DFT results

1. two layers of pseudomorphic Nb on Mo(110): r2SCAN+rVV10 (remark: the added element's arrangement is assumed) d-band centre of top-layer Nb relative to the Fermi level 0.97 eV